Al3PtZr2 (P63/mmc, no. 194) | DFT (r2SCAN) | EFG V_zz (Pt) 9.80 ×10²¹ V/m² | EFG asymmetry parameter η at the Pt site 0.11
B2Ir6Sn5 (P-62m, no. 189), 193Ir Mössbauer spectroscopy | DFT (r2SCAN) | nuclear quadrupole splitting of Ir -2.33 mm/s | EFG V_zz (Ir) -13.3 ×10²¹ V/m² | EFG asymmetry parameter η at the Ir site 0.93
Pb(001) on a quartz-type SiO2(0001) substrate | r2SCAN+rVV10 | interfacial distance 3.43 angstrom
F7PaRb2 (C2/c, no. 15) | GW (G0W0@r2SCAN) | calculated bandgap 8.28 eV
Ba8PdPtAu2 (P2/m) | DFT (r2SCAN) | EFG V_zz (Au) 8.85 ×10²¹ V/m² | EFG asymmetry parameter η at the Au site 0.62 | Au quadrupolar coupling constant C_Q (absolute value) 117 MHz | highest nuclear quadrupole resonance frequency of gold 62.2 MHz
MnRh6Pd (P4/mmm) | r2SCAN + spin-orbit coupling | magneto-crystalline anisotropy energy density K_MCA 0.53 MJ/m³ | magnetocrystalline energy 0.37 meV per magnetic atom
MnMo5 (Cmmm, no. 65) | DFT (r2SCAN) | Curie temperature (Tc) 536 K | T_MFA 621 K | Curie-Weiss temperature θ_CW 621 K
Au4BaPt2 (I4/mmm, no. 139), 197Au Mössbauer spectroscopy | DFT (r2SCAN) | nuclear quadrupole splitting of Au 2.76 mm/s | EFG V_zz (Au) 22.6 ×10²¹ V/m² | EFG asymmetry parameter η at the Au site 0.98